Calculated properties

## alpha-cristobalite SiO2(101) with a surface Cl concentration of 4.9 atoms nm⁻², reaction aniline → NHPh* + H* (by N-H scission, opening one of the surface's Si-O bonds), 1.63 nm² supercell, gas pressure 10 Pa
transition-state theory on r²SCAN+rVV10 results
remark: this method missed its lab check on sticking probabilities; the product can fall back, so it assumes a further step that takes 1 s; with estimated vibrations
log10(net TOF / s⁻¹) at 150 °C, without competing reactions: -23.3
log10(net TOF / s⁻¹) at 250 °C, without competing reactions: -21.6
log10(net TOF / s⁻¹) at 350 °C, without competing reactions: -20.4
log10(net TOF / s⁻¹) at 450 °C, without competing reactions: -19.6